Computed values

Q: What does PBEsol on HSE06 geometries give for the As_N–Sc_Ga complex in gallium nitride (charge +2, spin 1, about Cs symmetry, nucleus: Ga with 3 N at 1.89 to 1.91 Å and 1 As at 2.41 Å, 2.41 Å from the atom with the most spin, mean of 2 alike) (remark: the isotropic part lacks core polarization)?
A: The isotropic ⁶⁹Ga hyperfine coupling a is -33.3 MHz and the axial ⁶⁹Ga hyperfine coupling b (A∥ = a + 2b) is 11.5 MHz.

Q: What does HSE06 hybrid DFT give for the C_As–Ga_As complex in gallium arsenide (charge 0, spin 1/2, about Cs symmetry, nucleus: Ga with 3 As at 2.41 to 2.48 Å and 1 Ga at 2.52 Å, 2.52 Å from the atom with the most spin, mean of 2 alike) (remark: probably depends on the cell's size; the isotropic part lacks core polarization)?
A: The isotropic ⁶⁹Ga hyperfine coupling a is 163 MHz and the axial ⁶⁹Ga hyperfine coupling b (A∥ = a + 2b) is 44.6 MHz.

Task: estimate the r2SCAN on HSE06 geometries result for the Be_Ga–Ti_Ga complex in monoclinic gallium oxide (charge +1, spin 1/2, on the Ga site with 4 O at a mean 1.84 Å and the Ga site with 6 O at a mean 2.00 Å, about Cs symmetry, nucleus: Ga with 4 O at 1.83 to 1.88 Å, 3.35 Å from the atom with the most spin, mean of 2 alike) (remark: the isotropic part lacks core polarization; in a test radical the isotropic part was over 25% off the all-electron value).
Answer: isotropic ⁶⁹Ga hyperfine coupling a -7.44 MHz and axial ⁶⁹Ga hyperfine coupling b (A∥ = a + 2b) 0.38 MHz

Task: estimate the r2SCAN on HSE06 geometries result for the point defect v_O in IGZO in P2/m, no. 10 (Ga and Zn ordered in rows, charge +1, spin 1/2, on the O site with 3 In and 1 Zn at a mean 2.12 Å, about Cs symmetry, nucleus: Ga with 5 O at 1.86 to 2.13 Å, 3.59 Å from the atom with the most spin, mean of 2 alike) (remark: this charge is never the stable one; the isotropic part lacks core polarization; in a test radical the isotropic part was over 25% off the all-electron value).
Answer: isotropic ⁶⁹Ga hyperfine coupling a 58.3 MHz and axial ⁶⁹Ga hyperfine coupling b (A∥ = a + 2b) 1.33 MHz

Task: estimate the HSE06 hybrid DFT result for the Ga_Ge–Si_Ge complex in tetragonal germanium dioxide (charge +1, spin 1, about Cs symmetry, nucleus: Ga with 6 O at 1.87 to 2.10 Å, part of the defect, 2.1 Å from the atom with the most spin) (remark: the isotropic part lacks core polarization).
Answer: isotropic ⁶⁹Ga hyperfine coupling a -29.8 MHz and axial ⁶⁹Ga hyperfine coupling b (A∥ = a + 2b) -0.80 MHz

Task: estimate the PBEsol on HSE06 geometries result for the Te_P–v_Ga complex in gallium phosphide (charge -1, spin 1/2, about Cs symmetry, nucleus: Ga with 4 P at 2.33 to 2.39 Å, 5.88 Å from the atom with the most spin, mean of 2 alike) (remark: the isotropic part lacks core polarization).
Answer: isotropic ⁶⁹Ga hyperfine coupling a 18.5 MHz and axial ⁶⁹Ga hyperfine coupling b (A∥ = a + 2b) 4.23 MHz

Task: estimate the HSE06 hybrid DFT result for the Ga_Al–Mg_Al complex in aluminum nitride (charge 0, spin 1/2, about Cs symmetry, nucleus: Ga with 4 N at 1.92 to 1.96 Å, part of the defect, 1.96 Å from the atom with the most spin) (remark: the isotropic part lacks core polarization).
Answer: isotropic ⁶⁹Ga hyperfine coupling a -95.6 MHz and axial ⁶⁹Ga hyperfine coupling b (A∥ = a + 2b) 2.31 MHz